Computed values

## interstitially incorporated Ti in amorphous Ru₄₆W₂₈N₂₆, starting positions at the largest voids, after relaxation, mean over sites
PBEsol on r2SCAN geometries results
remark: the same calculation in r2SCAN missed its lab check; a learned potential made the glass; other atoms move most in some hops; some hops don't start from their lowest state; the glass settled further at some sites; single hops understate the barrier to diffusion
barrier of the easiest single hop: 1.25 eV
solution energy at the easiest hop's saddle (against bulk Ti): -0.59 eV

## interstitially incorporated Pd in amorphous W₅₀Si₂₀N₃₀, starting positions at the largest voids, after relaxation, mean over sites
PBEsol on r2SCAN geometries results
remark: the same calculation in r2SCAN missed its lab check; a learned potential made the glass; other atoms move most in some hops; single hops understate the barrier to diffusion
barrier of the easiest single hop: 1.52 eV
solution energy at the easiest hop's saddle (against bulk Pd): 1.32 eV

## interstitially incorporated Na in amorphous Ru₅₀Zr₅₀, starting positions at the largest voids, after relaxation, mean over sites
PBEsol on r2SCAN geometries results
remark: the same calculation in r2SCAN missed its lab check; a learned potential made the glass; single hops understate the barrier to diffusion
barrier of the easiest single hop: 1.46 eV

## interstitially incorporated V in amorphous TaB₂, starting positions at the largest voids, after relaxation, mean over sites
DFT (r2SCAN) results
remark: this method missed its lab check; a learned potential made the glass; single hops understate the barrier to diffusion
barrier of the easiest single hop: 3.18 eV
solution energy at the easiest hop's saddle (against bulk V): 2.42 eV